Ti₂Co₂Zn in P4/mbm
functional: DFT-r2SCAN
TCW: 120 K

Y₂Ir₄Ge₃Si in P-4m2
functional: DFT-r2SCAN
principal EFG component Vzz at the Si site: -1.52 ×10²¹ V/m²

Cr2RhIr5 in Amm2
functional: r2SCAN + spin-orbit coupling
m_orb(Rh) for M ∥ b: 0.021 μB
Rh orbital magnetic moment (spin quantization axis along c): 0.033 μB

Sr₂NiSi in R3m
functional: r2SCAN+rVV10
average volume per atom: 30 Å³ per atom